DFT results

formula  symmetry  functional  result  observed
Mn2O3  P21/c  r2SCAN  computed least direct gap 1.02 eV  Mn2O3 (ζ, perovskite, P-1): band gap 0.45 eV (direct)
TlAlCr2O8  C2/m  r2SCAN+rVV10  computed least direct gap 2.57 eV  -
SrY2PdO5  P4/mbm  HSE06  computed least direct gap 4.23 eV  -
RbTl4Cl5  P4/m  r2SCAN+rVV10  computed least direct gap 3.10 eV  -
SnGe2O6  P42/mnm  r2SCAN  computed least direct gap 2.05 eV  -
Rb2Hg2PdCl8  C2/m  PBE  computed least direct gap 1.83 eV  -
Ruddlesden–Popper Ba3Sn2O7  -  HSEsol  computed least direct gap 4.15 eV; computed band gap with spin-orbit coupling 3.80 eV; density 7.05 g/cm³; energy above competing phases -1 meV/atom  -
ClF  Cm  HSE06  computed least direct gap 3.66 eV  -